{"formula": "Hf₂CoAl₈", "sg": "P4/mmm", "xc": "r2SCAN", "real part of the relative permittivity at 633 nm": -0.80, "imaginary relative permittivity (2nk) at 633 nm": 18}
{"formula": "HfBe2", "sg": "P6/mmm", "xc": "r2SCAN", "real part of the relative permittivity at 633 nm": -7.4, "imaginary relative permittivity (2nk) at 633 nm": 13}
{"formula": "Ho₄CoCd", "sg": "F4̄3m", "xc": "r2SCAN", "real part of the relative permittivity at 633 nm": -0.18, "imaginary relative permittivity (2nk) at 633 nm": 18}
{"formula": "Sr2Al3Ge4", "sg": "Cmce", "xc": "r2SCAN", "real part of the relative permittivity at 633 nm": 2.1, "imaginary relative permittivity (2nk) at 633 nm": 32}
{"formula": "ZrCoSi₂", "sg": "Immm", "xc": "r2SCAN", "real part of the relative permittivity at 633 nm": 14, "imaginary relative permittivity (2nk) at 633 nm": 19}
{"formula": "TiTaMo₄", "sg": "Cmmm", "xc": "r2SCAN", "real part of the relative permittivity at 633 nm": 0.19, "imaginary relative permittivity (2nk) at 633 nm": 27}
{"formula": "Ta₃VMn₂", "sg": "P4/mmm", "xc": "r2SCAN", "real part of the relative permittivity at 633 nm": 8.0, "imaginary relative permittivity (2nk) at 633 nm": 26}
{"formula": "Mn₂NbAl", "sg": "Fm3̄m", "xc": "r2SCAN", "real part of the relative permittivity at 633 nm": 1.8, "imaginary relative permittivity (2nk) at 633 nm": 17}
{"formula": "Ba₃SnN", "sg": "Pm3̄m", "xc": "r2SCAN+rVV10", "real part of the relative permittivity at 633 nm": 6.1, "imaginary relative permittivity (2nk) at 633 nm": 6.5}
{"formula": "ZrCoPtZn", "sg": "F4̄3m", "xc": "r2SCAN", "real part of the relative permittivity at 633 nm": 8.1, "imaginary relative permittivity (2nk) at 633 nm": 19}
{"formula": "Ta2V2C3", "sg": "C2/m", "xc": "r2SCAN", "real part of the relative permittivity at 633 nm": 3.7, "imaginary relative permittivity (2nk) at 633 nm": 21}
{"formula": "gold monoselenide", "sg": "C2/c", "xc": "r2SCAN", "real part of the relative permittivity at 633 nm": 4.1, "imaginary relative permittivity (2nk) at 633 nm": 8.0}